Calculated properties

(001) orthorhombic neptunium silicide NpSi surface (space group Cmcm), 10.2 Å thick film by r2SCAN => E<sub>surf</sub> 1.4 J/m2
(110) tetragonal Mg-Sc-Ag compound Mg<sub>4</sub>Sc<sub>3</sub>Ag surface (space group P4/mmm), 7.4 Å thick film by r²SCAN+SOC (remark: doubtful: it includes the strain energy of another functional's geometry) => E<sub>surf</sub> 1.1 J/m2
(100) tetragonal silver chloride AgCl surface (space group P4<sub>2</sub>/mnm), 14.1 Å thick film by LDA => E<sub>surf</sub> 0.0 J/m2
InGaZnO4 (space group R3m), (11-20) surface, 5.0 Å film by r2SCAN (remark: doubtful: the cells may differ in a second way, such as a distortion that only some of them made, so their differences needn't come from the stated change) => E<sub>surf</sub> 1.4 J/m2
(100) tetragonal strontium sulfide SrS<sub>3</sub> surface (space group P-42<sub>1</sub>m), 13.3 Å thick film by mBEEF (remark: doubtful: it includes the strain energy of another functional's geometry) => E<sub>surf</sub> 0.3 J/m2
(11-20) trigonal Ga<sub>4</sub>NP<sub>2</sub>Sb surface (space group P3m1), 7.6 Å thick film by SOGGA (remark: doubtful: it includes the strain energy of another functional's geometry) => E<sub>surf</sub> 0.3 J/m2
(001) tetragonal tin sulfide Sn<sub>4</sub>S<sub>5</sub> surface (space group I4/m), 8.3 Å thick film by PBEsol => E<sub>surf</sub> 0.3 J/m2
(110) orthorhombic Mg-Zn-Ga compound Mg<sub>3</sub>Zn<sub>3</sub>Ga<sub>2</sub> surface (space group Cmcm), 7.7 Å thick film by WC (remark: doubtful: it includes the strain energy of another functional's geometry) => E<sub>surf</sub> 1.0 J/m2